DFT results

optPBE-vdW gives an Al dopant on a Fe site (Al<sub>Fe</sub>) in tetragonal FeNi<sub>6</sub>Ag [P4/mmm] (on 1 of 4 sublattice sites) an electronic density of states near the Fermi level (within about 0.4 eV) of 1.072 states/eV per atom, a spin polarization near E<sub>F</sub> of -46.18 %, a total spin moment per cell of 19.71 Bohr magnetons and a maximum spin magnetic moment on a single atom of 2.709 Bohr magnetons. HSE06 hybrid DFT predicts that O substituting for B in AlB2 [P6/mmm] (1 in 36) has an electronic density of states near the Fermi level (within about 0.4 eV) of 0.091 states/eV per atom. GAM gives tetragonal In<sub>6</sub>GaBi [P4/mmm] an electronic density of states near the Fermi level (within about 0.4 eV) of 0.478 states/eV per atom. GFN1-xTB (tight binding) predicts that monoclinic Ge<sub>2</sub>SiC [Pm] has an electronic density of states near the Fermi level (within about 0.4 eV) of 0.059 states/eV per atom. DFT (PBEsol) gives orthorhombic ordered Mg<sub>1.5</sub>Zn<sub>1.5</sub>Ga [Cmcm] an electronic density of states near the Fermi level (within about 0.4 eV) of 0.297 states/eV per atom. DFT (PBEsol) gives a neutral Zn vacancy (V<sub>Zn</sub>) in rhombohedral SrIr<sub>2</sub>Zn [R-3m] (calculated in a cell of 32 atoms) an electronic density of states near the Fermi level (within about 0.4 eV) of 0.771 states/eV per atom. DFT (PBEsol) predicts that monoclinic InAu<sub>2</sub>Sb [Cm] (remark: doubtful) has an electronic density of states near the Fermi level (within about 0.4 eV) of 0.350 states/eV per atom. HSE06 hybrid DFT predicts that tetragonal YbRu<sub>2</sub>Ge<sub>2</sub> [I4/mmm] has an electronic density of states near the Fermi level (within about 0.4 eV) of 0.475 states/eV per atom. DFT (PBEsol) gives Cr_{Co} in monoclinic WCoPb2O6 [C2/m] (1 in 4) (remark: not the ground state) an electronic density of states near the Fermi level (within about 0.4 eV) of 0.241 states/eV per atom, a spin polarization near E<sub>F</sub> of -93.31 %, a total spin moment per cell of 11 Bohr magnetons and a maximum spin magnetic moment on a single atom of 2.469 Bohr magnetons. r2SCAN meta-GGA predicts that trigonal LiSrZnF<sub>6</sub> [P312] has an electronic density of states near the Fermi level (within about 0.4 eV) of 0.614 states/eV per atom. DFT (PBEsol) predicts that a neutral Mg-on-Au antisite (Mg<sub>Au</sub>) (site 1 of 2) in tetragonal MgNiAu<sub>6</sub> [P4/mmm] (calculated in a cell of 32 atoms) has an electronic density of states near the Fermi level (within about 0.4 eV) of 0.460 states/eV per atom. r2SCAN meta-GGA gives MnPt5As [P4/mmm] an electronic density of states near the Fermi level (within about 0.4 eV) of 0.433 states/eV per atom, a spin polarization near E<sub>F</sub> of 20.45 %, a maximum spin magnetic moment on a single atom of 4.275 Bohr magnetons and an orbital moment of the most magnetic element of 0.025 Bohr magnetons. r2SCAN meta-GGA gives a Hf dopant on a Zr site (Hf<sub>Zr</sub>) (site 1 of 2) in monoclinic Zr<sub>3</sub>W<sub>3</sub>C<sub>5</sub> [Cm] (11.1% Hf substitution) an electronic density of states near the Fermi level (within about 0.4 eV) of 0.354 states/eV per atom. r²SCAN+SOC gives rhombohedral BaPdNiZn [R3m] an electronic density of states near the Fermi level (within about 0.4 eV) of 0.532 states/eV per atom. r²SCAN+SOC predicts that a Hf dopant on a La site (Hf<sub>La</sub>) in monoclinic La<sub>2</sub>Ir<sub>2</sub>Cu [C2/m] (on 1 of 12 sublattice sites) has an electronic density of states near the Fermi level (within about 0.4 eV) of 0.603 states/eV per atom. DFT (PBEsol) predicts that a neutral Mn-on-W antisite in WCrMn4 [F-43m] (24-atom cell) has an electronic density of states near the Fermi level (within about 0.4 eV) of 1.316 states/eV per atom and a maximum spin magnetic moment on a single atom of 1.606 Bohr magnetons.